Compound	Space group	Case	Theory	Remark	Result
Al in place of Zn at the 180° domain wall on (10-10) in wurtzite ZnO	-	the zigzag inversion boundary IDB*, charge +1, one defect per 101 Å² of wall, wall moving held flat	r2SCAN on r2SCAN+rVV10 geometries	not checked against measurements; uncorrected for its images' field, which can attract the wall	activation energy for the domain wall to step through the defect (easier direction) 1.445 eV; Ea for the wall step through the defect, harder direction 1.597 eV; Ea for domain-wall motion past the defect (overall, easy direction) 1.597 eV; largest overall uphill energy for the domain wall to get past the defect, harder of the two directions 1.599 eV
gas-phase reaction SbBr → Sb + Br	-	-	a collision-limit estimate on ωB97M-V//PBE0-D3(BJ)	not checked against measurements	log10 of an upper bound on the high-pressure rate constant in s⁻¹ at 200 °C -12.9; log10 of an upper bound on the high-pressure rate constant in s⁻¹ at 300 °C -8.1; log10 of an upper bound on the high-pressure rate constant in s⁻¹ at 400 °C -4.8
W_5/θ-TaN(0001) with 1 ML NH occupying the next N sites	-	unreacted with the surface	r2SCAN+rVV10	this method missed its lab check; a larger cell may hold a lower, longer shape; rests on an intact structure that is metastable against reacting with the surface; the slab's magnetism may be an artefact; an idealized termination	energy of the heaped or upright form less the flat-lying form -4.97 eV
single gas-phase pair of neutral Ne and Bi atoms	-	lowest electronic state found, positive if the Bi end is positive	scalar-relativistic r2SCAN	-	dipole moment with the atoms 0.6 Å apart 2.53 D; dipole moment with the atoms 0.7 Å apart 1.86 D; dipole moment with the atoms 0.8 Å apart -2.30 D; dipole moment with the atoms 0.9 Å apart -3.17 D; dipole moment with the atoms 1 Å apart -4.72 D; dipole moment with the atoms 1.1 Å apart -4.13 D
h-BN on monolayer MoS2	-	N atom (bonded to 3 B at 1.44 Å; 1.8 Å into the h-BN from the interface) in a stack	PBEsol ΔSCF on HSE06+D3(BJ) geometries	atoms' shifts narrowly missed their lab check; one small model of the interface	core-level N 1s binding-energy shift (relative to the mean line inside the h-BN) -0.08 eV; initial-state part of the N 1s shift (relative to the mean line inside the h-BN) 0.01 eV; final-state (screening) part of the N 1s shift (relative to the mean line inside the h-BN) -0.09 eV
Si(100)-(2×1) slab with one OH at the same end of every dimer in a row and one H at the opposite end	-	surface Si atom (bonded to 3 Si, and to F of the adsorbate; 2.8 Å below the adsorbate-free surface's top heavy atom; one of 2 alike) beside reacted ClF3 (split into Cl (on Si) and 3 × F (on Si)), coverage 0.85 per nm²	PBEsol ΔSCF on r2SCAN+rVV10 geometries	other products may be lower	EB(Si 2p3/2) (adsorbate-free surface E_vac = 0, calibrated to one experimental line) 104.58 eV; Si 2p3/2 chemical shift referenced to the substrate's own Si 2p3/2 line 0.87 eV
amorphous Ga-Zn-O with Ga:Zn = 1:1	-	Zn atom (bonded to 4 O; 3.25 Å from the defect) at interstitial H (charge -1; as H on metal; nearest metals Zn at 1.7 Å, Zn at 1.9 Å, Ga at 2.4 Å, Ga at 3.2 Å and Zn at 3.3 Å)	HSE06 on r2SCAN geometries	such values missed their lab check; a learned potential made the glass; usually not the lowest form at this charge	QCC C_Q for Zn-67 -14.9 MHz
gaseous Ta(CH2Ph)Cl4	-	name: (benzyl)tetrachlorotantalum	binary-encounter-Bethe (BEB) theory on Hartree-Fock orbitals with an ωB97M-V threshold	not checked against measurements; Hartree-Fock's electronic state may differ from DFT's	total electron ionization (EI) cross-section maximum 30.0 Å²; electron kinetic energy at the ionisation cross-section peak (E_peak) 74 eV
oxidation of the Si–C bond in Si(OSiH₃)₃-CH₃ (a cluster model of a low-k organosilicate dielectric) by aqueous H₂O₂	-	3 further explicit waters, etchant at 1 mol/L, multistep oxidation	LC-ωPBE-D3(BJ)/SMD//B3LYP-D4	this method missed its lab check; the change with temperature is unreliable	log10 of the reaction rate per bond in 1/s from the Eyring equation at 80 °C with 1 M etchant -19.0
gaseous TiCl3	-	name: titanium trichloride	ωB97M-V//ωB97X-D3(BJ)	-	ΔE for cation relaxation from the neutral equilibrium structure -0.29 eV; energy change on structural relaxation of the anion after vertical electron attachment -0.47 eV
amorphous In-Ga-Zn oxide (In:Ga:Zn = 2:1:1)	-	O atom (bonded to 1 In and 2 Ga; 2.77 Å from the defect) at interstitial H (charge +1; as a hydroxyl; nearest metals Ga at 2.3 Å, In at 2.4 Å, Ga at 2.5 Å, Ga at 2.8 Å and In at 3.0 Å)	HSE06 on r2SCAN geometries	such values missed their lab check; a learned potential made the glass	¹⁷O C_Q 5.03 MHz
single gas-phase pair of neutral Rb and Mo atoms	-	lowest electronic state found, classical scattering by the repulsive part of the potential, by centre-of-mass energy	scalar-relativistic CCSD(T)	not checked against measurements; less sure, as one determinant describes the pair poorly	diffusion cross section at 100 eV 4.92 Å²; diffusion cross section at 300 eV 3.08 Å²; diffusion cross section at 1000 eV 1.65 Å²; diffusion cross section at 3000 eV 0.854 Å²
Ti(0001) with a terrace Cl coverage of 5.1 nm⁻²	-	etch step *TiCl3 + *Cl → TiCl4(g) (the Ti is an adatom, and takes Cl from the terrace), 1.19 nm² cell	r2SCAN+rVV10	not checked against measurements; r2SCAN+rVV10's magnetism here may be an artefact	barrier height 0.43 eV; Ea,rev (from the adsorbed products) 0.14 eV; max_(i<j) (Ej − Ei) along the reaction path, including desorption 5.52 eV
orthorhombic La₃Pd₄Zn₄	Immm, no. 71	r2SCAN structure, axes a < b < c	DFT (PBEsol)	-	Sharvin conductance per unit area through the (111) plane 0.487 ×10¹⁵ S/m²
surface dissociation step RhH(PF₃)* + * → Rh(PF₃)* + H* on Al/Rh-terminated RhAl(110)	-	-	harmonic transition-state theory on r2SCAN+rVV10//rev-vdW-DF2	the same calculation in rev-vdW-DF2 missed its lab check on barriers	log10 k_fwd (s⁻¹) at 200 °C 10.6; log10 k_fwd (s⁻¹) at 300 °C 11.0; log10 k_fwd (s⁻¹) at 400 °C 11.4; log10(k_rev/s⁻¹) at 300 °C, per site at unit coverages 12.9
CH₃CH(CH)NC(CH₃)O(ads) → CH₃CH(C)NC(CH₃)O(ads) + H(ads) on the Co(0001) surface	-	-	rev-vdW-DF2	not checked against measurements	ΔrE for separately adsorbed species -0.13 eV
monoclinic hafnium dioxide	-	vacancy–F defect pair (v_O–F_O), on the O site with 3 Hf neighbours at a mean 2.08 Å and the O site with 3 Hf neighbours at a mean 2.08 Å, net spin 0 μB at charge +3 and 1 μB at charge +2	r2SCAN meta-GGA	the pair isn't bound at some charges; such values missed their lab check	Franck–Condon relaxation energy in charge state +3 after a vertical transition from charge state +2 1.24 eV; electron–phonon coupling strength (Huang–Rhys factor) in charge state +3, from the geometry of charge state +2 42; effective phonon energy ħΩ in charge state +3, along the +3/+2 configuration coordinate 25 meV; Franck–Condon relaxation energy in charge state +2 after a vertical transition from charge state +3 1.22 eV; electron–phonon coupling strength (Huang–Rhys factor) in charge state +2, from the geometry of charge state +3 40; effective phonon energy ħΩ in charge state +2, along the +3/+2 configuration coordinate 25 meV
bare RuAl(110)	-	C atom (in CH3; bonded to 3 H, and to Al and 2 Ru of the surface) of reacted Pt(MeCp)Me3 (split into C8H12Pt (on Al and Ru), CH3 (on Al and Ru) and H (on Ru)), coverage 1.00 per nm²	r2SCAN+rVV10	other products may be lower	minimum C–H bond length 1.10 Å; maximum C–H bond length 1.14 Å; interatomic distance of the C-Al bond (adsorbate to substrate) 2.24 Å; distance from C to the nearest surface Ru atom 2.26 Å; longest C–Ru bond length to the surface 2.29 Å; vertical distance above the highest heavy atom of the adsorbate-free surface 1.7 Å
alpha-quartz silicon(IV) oxide	P3₂21, no. 154	H–C defect pair (Hᵢ–C_Si), charge -1, C1 symmetry, local vibrational mode: the 5th highest of 6, mainly a stretch of O-C, in a phonon gap	r2SCAN meta-GGA	-	fraction of the mode's kinetic energy on one O atom 1.41 Å from the defect C atom 0.37; fractional contribution of the defect's carbon atom to the kinetic energy of the mode 0.29; mode kinetic energy fraction on O at 1.40 Å from the defect C atom (higher value of 2 such neighbors) 0.04; fraction of the mode's kinetic energy on an O atom 1.40 Å from the defect's C (smaller fraction of 2 such atoms) 0.04; inclination to the c axis of the motion of the carbon atom in the defect 45 degrees
gas-phase ion-pair formation e⁻ + Htfac → CH3C(O)CHC(CF2)OH⁺ + F⁻ + e⁻	-	parent molecule: trifluoroacetylacetone (enol)	ωB97M-V//ωB97X-D3(BJ)	not checked against measurements	minimum energy thermochemically required for the reaction at 0 K 9.56 eV
Si–H bond cleavage in the silicon cluster model Si(SiH₃)₂(OH)-H by HF₂⁻ in aqueous solution	-	3 further explicit waters, etchant at 1 mol/L, associative path	PBE0-D3(BJ)/SMD//B3LYP-D4	this method missed its lab check	activation free energy at 25 °C (largest rise from the reactants or any earlier minimum) 57.9 kJ/mol; log10 of the reaction rate per bond in 1/s from the Eyring equation at 25 °C with 1 M etchant 2.6
lanthanum-doped wurtzite Al₀.₈₃Sc₀.₁₇N (8.33% of cation sites)	-	stress-free, one quasi-random Al36Sc8La4N48 cell, single domain	DFT (PBEsol)	the same calculation in r2SCAN+rVV10 missed its lab check	piezoelectric coefficient d33 15.4 pm/V; piezoelectric coefficient d31 -6.0 pm/V; piezoelectric coefficient d15 -5.6 pm/V; thin-film piezoelectric coefficient d33,f along c, substrate-clamped 9.48 pm/V
polar orthorhombic (Pca21) Hf0.5Zr0.5O2 with La on 12.5% of the cation sites and Ta on 12.5% of the cation sites	-	stress-free, one quasi-random Hf12Zr12La4Ta4O64 cell, uniform polarization reversal with the polar and spacer layers swapping roles	DFT (PBEsol)	the same calculation in r2SCAN+rVV10 missed its lab check; the polar phase is strongly distorted; the saddle didn't fully converge; real films switch at far lower fields	Ec,int from the path's maximum slope, forward direction 4.0 MV/cm; intrinsic coercive field from the maximum slope of the switching path, backward 7.2 MV/cm
dipolar dissociation (DD) channel e⁻ + BFI₂ → F⁻ + [BI₂]⁺ + e⁻ (gas phase)	-	-	ωB97M-V//ωB97X-D3(BJ)	not checked against measurements	minimum energy thermochemically required for the reaction at 0 K 10.41 eV